DFT results

With r2SCAN on r2SCAN+rVV10 geometries, we obtain for a surface Mo atom (bonded to 10 Mo, and to Cl of the adsorbate; 0.1 Å above the adsorbate-free surface's top heavy atom; one of 5 alike) beside the adsorbed product of the step TaCl5 → TaCl4* + Cl* on clean Mo(110) (surface coverage 0.89 nm⁻²) (remark: the product may have lower forms) a Mo Bader charge (ground state) of 0.06 e, a final-state partial charge on Mo from Bader analysis, including the charge of the core hole of -0.36 e and a range of initial-state Mo 3d5/2 core-level shifts among like atoms (max − min) of 0.07 eV.